compound & system & method & remark & result \\
\hline
surface reaction MoO$_{2}$(NH)Br(ads) + H(ads) → MoO$_{2}$(NH)(ads) + HBr(ads) on Mo/N-terminated β-Mo$_{2}$N(001) & - & rev-vdW-DF2 & this method missed its lab check; the program warned about an electronic state; only an estimate, as no saddle converged & reaction barrier referenced to the separately adsorbed reactants 2.87 eV \\
interstitial H near the interface of Hf0.5Zr0.5O2/SiO2 on Si(001) & 1.4 Å into the amorphous Hf0.5Zr0.5O2 from interface 3, the second interface of SiO2 with Hf0.5Zr0.5O2, bonded to 1 O at charge +1, bonded to 2 Hf + 1 Zr at charge -1, Fermi level at the VBM of Si, against H2 molecules & HISS & one site in one model; includes a wider rearrangement of the stack; its depth differs with its charge; not checked against measurements & E$_{form}$(q = -1) 1.01 eV \\
gas-phase electron-impact dissociative ionization e + BH(CO) → B(CO)⁺ + H + 2e & - & B2GP-PLYP-D3(BJ)//ωB97X-D3(BJ) & not checked against measurements & thermochemical threshold at 0 K 13.03 eV \\
gas-phase reaction MoCl5 + SiF(OSiH3)3 → MoCl4F + SiCl(OSiH3)3 & second reactant: a molecular model of a fluoride; surface modeled: silica & r2SCAN-D4//ωB97X-D3(BJ) & not checked against measurements & activation enthalpy ΔH‡ at 298 K for the doublet pathway from isolated reactants 76.4 kJ/mol \\
gaseous GaH2(OH) & name: dihydrido(hydroxo)gallium & ωB97M-V//ωB97X-D3(BJ) & - & energy of the relaxed cation relative to the cation at the neutral geometry -0.71 eV \\
the reaction RhF6* + AlH3* → RhF5* + AlH3F* on Al/Rh-terminated RhAl(110) & - & rev-vdW-DF2 & this method puts whole depositions too far uphill & reaction energy for separately adsorbed reactants and products -4.31 eV \\
bare amorphous InGaZnO$_{4}$ surface & etch step CH3Cl(g) → CH3 (on 1 O) + Cl (on 2 Zn) (CH3Cl breaking its C-Cl bond), cell area 1.16 nm² & r2SCAN+rVV10 & one patch of a glass that a learned potential made & difference in zero-point energy between the transition state and the adsorbed state (TS minus adsorbed) -0.01 eV; ZPE(TS) − ZPE(separated reactants) 0.02 eV; ΔZPE of adsorption before reaction 0.03 eV; ZPE correction to the reaction energy (separated reactants → product) 0.08 eV \\
gallium nitride & interstitial tungsten, charge +3, spin 1/2, about Cs symmetry, nucleus: Ga with 4 N at 1.91 to 2.02 Å, 2.91 Å from the atom with the most spin & DFT-HSE06 & - & e²qQ/h for ⁶⁹Ga 25.2 MHz; EFG asymmetry (V$_{xx}$ − V$_{yy}$)/V$_{zz}$ 0.72; site spin magnetisation (Voronoi-cell integration) 0.006 electrons; local s-channel spin population (PAW-sphere projection) 0.001 electrons; d-orbital spin population in the atom's PAW sphere 0.001 electrons \\
amorphous multicomponent oxide with In, Ga and Zn cations in a mole ratio of 1:3:2 & O atom (neighbours Ga at 1.86 Å (which has 4 O), Ga at 1.88 Å (4 O), Zn at 1.95 Å (4 O); 2.39 Å from the defect) at an O vacancy (charge 0; the missing O was bonded to 2 In, 1 Ga and 1 Zn; nearest metals In at 1.8 Å, In at 1.9 Å, Ga at 2.2 Å, Zn at 2.5 Å and Ga at 3.6 Å) & r2SCAN with a full core hole & such values missed their lab check; a learned potential made the glass & O K-edge XAS onset shift vs. the same atom in the defect-free structure 0.32 eV; shift in the center of gravity of the O K-edge absorption relative to the same atom without the defect 0.04 eV \\
atomic Si adsorbed on the Pd/Si-terminated (11-21) facet of Pd$_{2}$Si (structure type Fe$_{2}$P) & surface reconstructed within the as-cleaved cell, lowest-energy structure found & DFT-r2SCAN & not checked against measurements; the crystal distorts easily, so it may depend on the cell; the path runs obliquely to this direction & absolute value of the imaginary vibrational frequency at the transition state, along [11-2] 3.2 THz \\
SiH2 adsorbed on Mo(110) & - & rev-vdW-DF2 & - & net charge of the adsorbed species by Bader analysis -0.45 e; ΔWF on adsorption, 1.12 nm² per adsorbate -0.04 eV; largest harmonic frequency of the adsorbed species 2112 cm^-1 \\
polar orthorhombic (Pca21) ZrO2 with Fe on 6.25% of the cation sites and compensating vacancies on 1.56% of the O sites & stress-free, one quasi-random Zr30Fe2O63 cell & r2SCAN+rVV10 & - & volumetric mass density 5.934 g/cm3; effective polar-mode frequency 294 cm^-1 \\